Calculated properties

Crystal; Space group; System; Functional; Specific surface energy [J/m2]
Mg7Sc16CrO32; P-43m; (210) surface; DFT (r2SCAN); 1.71
Y2AgGa; Fm-3m; (110) surface; DFT (r2SCAN); 1.14
Ag2HgSnTeSe3; Cm; (001) surface; r2SCAN+rVV10; 0.32
Cu2Ho2Zn(201) slab; P4/mbm; -; DFT (r2SCAN); 1.13
MgB12 (magnesium dodecaboride); Fm-3m; (331) face; r2SCAN+rVV10; 2.73
CF5NOS(010) slab; P-1; -; r2SCAN+rVV10; 0.14
In2NiY(170) slab; Cmcm; non-spin-polarized; DFT (r2SCAN); 1.14
Bi16Lu15O48Ta(01-12) slab; R3; -; DFT (r2SCAN); 0.51
ordered HgTe0.8S0.2(152) slab; Imm2; -; r2SCAN+rVV10; 0.27
Mg2ZnAs2; Ibca; (011) surface; r2SCAN+rVV10; 0.78
Ag2Ga5Mg4(100) slab; P2/m; -; DFT (r2SCAN); 0.76
CuHf4Rh(001) slab; Cmmm; -; r2SCAN+rVV10; 2.24
CsHgSe3Y(130) slab; Cmcm; -; r2SCAN+rVV10; 0.41
NaSrHfNbO6; F-43m; (100) surface; DFT (r2SCAN); 1.20
hR24-tungsten triboride(10-14) slab; -; -; r2SCAN+rVV10; 3.69
PmAu5; F-43m; (100) surface; DFT (r2SCAN); 0.90